Calculations on the tetragonal Sc2AlN3 (001) surface [I4/mmm] (13.1 Å thin film) with r²SCAN yield a CBM depth below vacuum of 2.67 eV.

With r²SCAN, we obtain for the chalcopyrite AgGaSe2 (110) surface (6.3 Å thin film) a CBM depth below vacuum of 4.04 eV.

Calculations on a two-dimensional crystal of Si2Ge2H (outermost H replaced by Br) with GGA-PBE yield a CBM depth below vacuum of 4.86 eV.

With GGA-PBEsol, we obtain for a (110) film of YScN2 (about 10 Å thick ({100} on the underlying cubic axes), with Al for the outermost Y) a CBM depth below vacuum of 4.30 eV.

Calculations on the trigonal In3P2As (11-20) surface [P3m1] (8.3 Å thin film) with HSE06@PBE yield a CBM depth below vacuum of 3.65 eV.

With r²SCAN, we obtain for the orthorhombic CsRbPt3S4 (110) surface [Fmm2] (5.5 Å thin film) a CBM depth below vacuum of 3.01 eV.

Calculations on the orthorhombic SrI2 (100) surface [Pnma] (6.3 Å thin film) with PBE+D4 yield a CBM depth below vacuum of 2.42 eV.

Calculations on a sheet of BiSb3Se4Te2 [Pm] (2 layers) with r2SCAN+rVV10 yield a CBM depth below vacuum of 4.68 eV.

Calculations on the fluorite CaF2 (111) surface (15.9 Å thin film) with HSE06@PBE yield a CBM depth below vacuum of 1.17 eV.

Calculations on the rhombohedral ScAlO3 (11-20) surface [R3c] (7.6 Å thin film) with GGA-PBEsol yield a CBM depth below vacuum of 2.89 eV.

Calculations on the rhombohedral Mg2Pt3O8 (0001) surface [R-3m] (14.5 Å thin film) with HSEsol yield a CBM depth below vacuum of 5.19 eV.

With LDA, we obtain for the rhombohedral NaNbO3 (11-20) surface [R3c] (5.5 Å thin film) a CBM depth below vacuum of 2.69 eV.